Compound & Space group & System & Method & Remark & Result \\
\hline
manganese at the Σ13 (31-40)[0001] symmetric tilt boundary of hexagonal close-packed Ru & - & A = 0.83 nm² per solute & PBEsol & the same calculation in r2SCAN missed its lab check & E$_{seg}$,min (from a bulk Ru substitutional site, negative if bound) -0.04 eV \\
a single S adatom on Re(0001) & - & - & transition-state theory on PBEsol with r²SCAN+rVV10's prefactor & the same calculation in r2SCAN+rVV10 missed its lab check on barriers & single-path hopping rate in the most favourable direction at 25 °C 4600 s⁻¹; single-path hopping rate in the most favourable direction at 100 °C 310000 s⁻¹; single-path hopping rate in the most favourable direction at 250 °C 3.8e+07 s⁻¹; single-path hopping rate in the most favourable direction at 400 °C 5.4e+08 s⁻¹ \\
Sc$_{2}$O$_{3}$ (amorphous) & - & one H2 molecule, guest in the most stable position of one cell, its centre 1.95 Å from the nearest atom of the empty glass, nearest guest–host pair H–O at 1.85 Å & r²SCAN on r²SCAN+rVV10 geometries & not checked against measurements; a learned potential made the glass; bonds of the glass change; for the intact gas, which may also react with the glass & gas insertion energy E$_{ins}$ (w.r.t. the free gas, negative for binding) 0.79 eV \\
reaction Al(CH3CH(CH2)CH3)(Me-amd)* → Al(Me-amd)* + CH3CH(CH2)CH3* on Al/Cu-terminated η2-CuAl(001) (axes b < c < a) & - & Me-amd: N,N'-dimethylacetamidinate & rev-vdW-DF2 & a much lower path may exist & d$_{TS}$(Al-C), breaking bond 3.07 Å; imaginary frequency of the transition state (magnitude, rigid slab) 42 cm^-1; Bader charge on the adsorbate in the transition state (net) 0.17 e; change in forward activation energy on including zero-point energy -0.05 eV \\
HfZrO4 & Pc & C on O's site next to interstitial H, on the O site with 2 Hf + 2 Zr neighbours at a mean 2.19 Å, net spin 1 μB at charge 0 and 0 μB at charge -1, in a metastable form at charge 0 & HISS & one charge is never the lowest (negative U) & configuration coordinate displacement ΔQ for the 0/-1 transition 2.72 amu^½ Å; largest atom displacement on changing charge state, 0/-1 0.23 Å \\
surface step SiH$_{4}$* + Cl* → SiH$_{3}$* + HCl* on Si-terminated tetragonal MoSi$_{2}$(112) with 8.1 Cl per nm² already adsorbed & - & 1.24 nm² of surface per periodic cell & optB88-vdW//rev-vdW-DF2 & the same calculation in rev-vdW-DF2 missed its lab check on clean surfaces' barriers; the surface itself rearranges; the layer has a lower arrangement that the search missed; the barrier may be too high, as the path starts above the reactants' lowest state; the layer rearranges into a higher form than its reference, and a lower one may exist; may include a further rebuilding of the surface & barrier height from the separately adsorbed reactants 2.15 eV \\
α-cristobalite SiO$_{2}$(101) slab with single (Q3) silanols at a coverage of 4.9 nm⁻² & - & C atom (in C7H9O3Ru; bonded to 2 H and 2 C) of the adsorbed product of the step O-Ru(EtCp)* + O3 → O-Ru(EtCpO3)* (earlier: Ru(EtCp)(dmpd) binds at O-H and loses dmpd as Hdmpd; dmpd = 2,4-dimethylpentadienyl), adsorbed at an areal density of 0.61/nm² & r²SCAN+rVV10 & the product may have lower forms & shortest C-H bond distance 1.09 Å; longest C–H bond 1.10 Å; shortest C-C bond distance 1.50 Å; maximum bond distance r$_{max}$(C–C) 1.52 Å; perpendicular height above the outermost heavy atom of the adsorbate-free substrate 2.6 Å \\
Pd in place of one Rh atom 5.2 Å below the Rh(110) surface & - & - & rev-vdW-DF2 & this method missed its lab check on pure metals & reaction energy ΔE for host + Pd(s) → Pd-substituted host + Rh(s) 0.28 eV \\
TS3 (aqueous Si–Ge cleavage by OH⁻, Si(OH)$_{3}$-Ge(GeH$_{3}$)$_{3}$ cluster model of SiGe) & - & 3 further explicit waters, etchant at 1 mol/L, associative path; at this point: H transfer & ωB97M-V/SMD//B3LYP-D4 & - & intrinsic atomic orbital (IAO) charge on the Si center 1.91 e; intrinsic atomic orbital (IAO) charge of the departing germanium -0.28 e \\
H$_{3}$PO$_{4}$-assisted hydrolysis of the Si-O bond of Si(CF$_{3}$)(OH)$_{2}$-OSiH$_{3}$ in water (cluster model of a low-k film or silane monolayer) & - & microsolvated by 3 extra waters, 1 mol/L etchant, associative route & ωB97M-V/C-PCM//B3LYP-D4 & this method missed its lab check; the change with temperature is unreliable & log10 of the per-bond transition state theory rate in s⁻¹ at 80 °C in 1 M etchant -0.3; log10 of the per-bond transition state theory rate in s⁻¹ at 160 °C in 1 M etchant 0.1 \\
the reaction NH3* → NH2* + H* on Al/Ru-terminated RuAl(110) & - & - & harmonic transition-state theory on r²SCAN+rVV10//rev-vdW-DF2 & the same calculation in rev-vdW-DF2 missed its lab check on barriers; the slab's lower magnetic state isn't used & log10(k$_{1}$/s⁻¹), forward step, T = 200 °C 1.1; log10(k$_{1}$/s⁻¹), forward step, T = 300 °C 3.0; log10(k$_{1}$/s⁻¹), forward step, T = 400 °C 4.3; log10 of the reverse rate coefficient in s⁻¹ per surface site at 300 °C, for unit coverages of the reacting species -0.1; reactive sticking coefficient at 300 °C (log10) -2.7 \\
NbSi2 & P6222 & Ga on Si's site & RPBE on r²SCAN geometries & not checked against measurements & heat of solution of gallium (references: bulk Ga and bulk Si) 0.45 eV \\
amorphous In-Zn mixed oxide with a molar In-to-Zn ratio of 1:2 & - & O atom (bonded to 2 In and 2 Zn at 1.93 to 2.30 Å) (the higher in coupling of 2 such), pristine structure from quench run 4 & r2SCAN & such values missed their lab check; a learned potential made the glass & ¹⁷O QCC (C_Q) 3.42 MHz; asymmetry η$_{Q}$ of the quadrupole coupling tensor 0.44 \\
amorphous InGaZnO$_{4}$ cooled from the melt at 270 K/ps & - & In atom (neighbours O at 2.05, 2.10, 2.21, 2.25 and 2.26 Å; nearest metal Ga at 3.01 Å; 4.67 Å from the defect) at an O vacancy holding one H (charge 0; as H on metal; the missing O was bonded to 1 In and 3 Zn; nearest metals Zn at 1.9 Å, Zn at 2.1 Å, Zn at 2.3 Å, In at 2.5 Å and Ga at 3.7 Å) & HSE06 on r²SCAN geometries & a learned potential made the glass; the structure isn't a minimum in HSE06; this form is never the stable one in HSE06 & s contribution to the local spin moment in the PAW sphere 0.010 electrons; p spin population ρ$_{p}$ inside the atom's PAW sphere 0.007 electrons; l = 2 spin population in the atom's PAW augmentation sphere 0.004 electrons \\
WOF$_{4}$(g) + 2 H$_{2}$O(g) → W(s) + 3/2 O$_{2}$(g) + 4 HF(g) & - & - & r²SCAN+rVV10//rev-vdW-DF2 & this method missed its lab check, putting depositions too far uphill & electronic energy of reaction 9.54 eV; free energy of reaction, ΔG$_{r}$, at 200 °C and a partial pressure of 1 bar for each gas 7.81 eV; free energy of reaction, ΔG$_{r}$, at 300 °C and a partial pressure of 1 bar for each gas 7.48 eV; free energy of reaction, ΔG$_{r}$, at 400 °C and a partial pressure of 1 bar for each gas 7.15 eV \\
transport of a substitutional S atom with an accompanying vacancy on the Ir sublattice along the Σ3 (112)[1-10] symmetric tilt grain boundary of CsCl-prototype IrAl & - & - & r2SCAN & not checked against measurements; a lower path may exist & activation energy for migration along [1-10] 4.05 eV \\